DFT results

| crystal | space group | method | atomic volume [Å³ per atom] |
|---|---|---|---|
| tetragonal Al5NiY | P4/mmm | r2SCAN | 17.2 |
| hexagonal AlNbTa2B8 | P6/mmm | r2SCAN | 9.0 |